Simulation summary

vacuum-separated Hf0.5Zr0.5O2 (111) slab containing 5 cation layers and constructed from the monoclinic structure (space group P21/c), alternating Hf and Zr planes, 1 × (2 N substituted for 3 O) per 49 Å² cell on each surface by r²SCAN on r²SCAN+rVV10 geometries (remark: not checked against measurements) -> magnitude of the difference between its faces' vacuum levels 0.04 eV
slab model of the cubic ZrO2 (111) surface (Fm-3m, free-standing, 5 cation layers), with 2 NH in place of 2 O per face in a 45 Å² surface unit cell by r²SCAN on r²SCAN+rVV10 geometries (remark: not checked against measurements; the film left that phase as it relaxed, and what it became depends on the search; sensitive to the arrangement of H) -> magnitude of the difference between its faces' vacuum levels 0.00 eV
a free-standing (100) film of 6 cation layers cut from α-PbO2-type (Pbcn) GeO2, indexed on a 4.3 × 5.3 × 4.8 Å cell, with 1 H2O taken up on each face per 25 Å² cell by r²SCAN+rVV10 (remark: not checked against measurements; sensitive to the arrangement of H) -> magnitude of the difference between its faces' vacuum levels 0.00 eV, change in ionisation energy from the bare film (from the bulk band edge, mean of both faces) -1.15 eV